- 2H-tin disulfide: MPB, on r2SCAN with the gap of HSE06 minimum center-to-center spacing of two waveguides at a wavelength of 1550 nm 1408 nm